crystal; symmetry; case; functional; result; expt.
R-niobia; C2/m; +1.5% [010] uniaxial strain; GGA-PBEsol; "lattice constant a 12.77 Å; lattice constant b 3.880 Å; lattice constant c 3.954 Å; density 4.507 g/cm³; mean distance to the nearest neighbour 1.865 Å; shortest distance from Nb to its first shell of neighbours 1.786 Å"; unstrained Nb2O5 (phase not stated): density 4.46 g/cm³
orthorhombic HgCd₄Se₂Te₃; Imm2; -; GGA-PBEsol; "lattice constant a 4.503 Å; lattice constant b 4.504 Å; lattice constant c 31.35 Å; density 6.219 g/cm³; mean distance to the nearest neighbour 2.731 Å; shortest distance from Hg to its first shell of neighbours 2.804 Å"; -
hexagonal NbTaCN; P6̄; (112̄0) plane strained biaxially by +0.75%; GGA-PBE; "lattice constant a 5.300 Å; lattice constant c 5.965 Å; density 10.37 g/cm³; mean distance to the nearest neighbour 2.111 Å; shortest distance from N to its first shell of neighbours 2.034 Å; longest distance from N to its first shell of neighbours 2.250 Å"; -
monoclinic hafnium orthosilicate; P2; -; r²SCAN; "lattice constant a 5.694 Å; lattice constant b 6.156 Å; lattice constant c 9.469 Å; density 4.064 g/cm³; mean distance to the nearest neighbour 1.702 Å; β of the conventional cell 92.04 °"; HfSiO4 (hafnon, zircon type, I41/amd): density 7 g/cm³
orthorhombic Na₂Si₂Se₅; Cmcm; -; GGA-PBEsol; "lattice constant a 13.29 Å; lattice constant b 13.14 Å; lattice constant c 10.86 Å; density 3.482 g/cm³; mean distance to the nearest neighbour 2.419 Å; shortest distance from Na to its first shell of neighbours 2.967 Å"; Na2Si2Se5 (phase not stated): density 3.47 g/cm³ (orthorhombic, experimental density)
LaYAl2O6; I-42m; -2% biaxial strain in the (001) plane; GGA-PBE; "lattice constant a 5.219 Å; lattice constant c 7.734 Å; density 5.955 g/cm³; mean distance to the nearest neighbour 2.004 Å; shortest distance from O to its first shell of neighbours 1.889 Å; longest distance from O to its first shell of neighbours 1.933 Å"; -
tetragonal FeW₂B₂; P4/mbm; -; GGA-PBE; "lattice constant a 5.761 Å; lattice constant c 3.180 Å"; a = 5.69, c = 3.162 Å (ordered U3Si2 type, high-temperature form, X-ray powder diffraction)
cubic lanthanum aluminum oxide; Pm3̄m; -; GGA-PBE; "lattice constant a 3.812 Å; density 6.409 g/cm³; mean distance to the nearest neighbour 2.064 Å"; "a = 3.79 Å (E2_1 (perovskite type)); LaAlO3 (perovskite, R-3c): density 6.532 g/cm³ (from unit-cell volume)"
trigonal In₅GaN₆; P3m1; -; GGA-PBE; "lattice constant a 3.524 Å; lattice constant c 17.17 Å; density 6.548 g/cm³; mean distance to the nearest neighbour 2.126 Å; shortest distance from In to its first shell of neighbours 2.161 Å; longest distance from In to its first shell of neighbours 2.206 Å"; -
Ge2SiC; Cm; -; r²SCAN; "lattice constant a 12.09 Å; lattice constant b 3.528 Å; lattice constant c 6.185 Å; density 4.737 g/cm³; mean distance to the nearest neighbour 2.066 Å; β of the conventional cell 99.88 °"; -
rhombohedral GeSc₂Se₂Te₂; R3m; -; PBE+D3(BJ); "lattice constant a 3.750 Å; lattice constant c 45.99 Å; density 5.121 g/cm³; mean distance to the nearest neighbour 2.681 Å; shortest distance from Ge to its first shell of neighbours 2.607 Å; longest distance from Ge to its first shell of neighbours 2.838 Å"; -
trigonal Ni₅Fe; P3̄m1; +2.4% [0001] uniaxial strain; GGA-PBE; "lattice constant a 2.483 Å; lattice constant c 12.55 Å; density 8.655 g/cm³; mean distance to the nearest neighbour 2.483 Å; shortest distance from Fe to its first shell of neighbours 2.483 Å; longest distance from Fe to its first shell of neighbours 2.542 Å"; -